Simulation summary

formula; space group; case; functional; magnetic ions' share of the states at the poorer edge of the gap by DMFT, taken as 0 if there is no gap or a wide band sets it [%]
Mo₃VLi₂N₆; P6₃/mcm; double counting: following, bands: r2scan, kelvin: 300; r2SCAN+DMFT at 300 K; 0.00
CrZrMg₂C₂N₂; P6₃/mmc; double counting: fixed, bands: r2scan, kelvin: 600; r2SCAN+DMFT at 600 K with a fixed double counting; 0.00
TiNbFe4Sn2; P4/mmm; double counting: fixed, bands: r2scan, kelvin: 600; r2SCAN+DMFT at 600 K with a fixed double counting; 0.00
RuCo₄Li₄Si; P2/m; double counting: fixed, bands: r2scan, kelvin: 600; r2SCAN+DMFT at 600 K with a fixed double counting; 0.00
L10 NiCo; -; double counting: fixed, bands: pbesol, kelvin: 600; PBEsol+DMFT at 600 K with a fixed double counting; 0.00
Pd₄NiSe; Cmmm; double counting: fixed, bands: pbesol, kelvin: 600; PBEsol+DMFT at 600 K with a fixed double counting; 0.00
IrMnTi₂; Pm; -; r2SCAN+DMFT at 600 K with a fixed double counting; 0.00
Al₉Fe₂; P2₁/c; double counting: fixed, bands: pbesol, kelvin: 600; PBEsol+DMFT at 600 K with a fixed double counting; 0.00